First-principles data

crystal  method  work of separation per unit area [J m-2]  shortest film–substrate distance [angstrom]  interfacial dipole energy [eV]
film of orthorhombic BiVO<sub>4</sub> (010) on LaBO<sub>3</sub> (101)  r2SCAN+rVV10  0.96  2.29  1.21